Computed values

With PBE, we obtain for TiZr₃Hf₃N₇ (space group I4mm, No. 107) (-3.6% biaxial strain parallel to (100)) a theoretical Eg of 0.00 eV.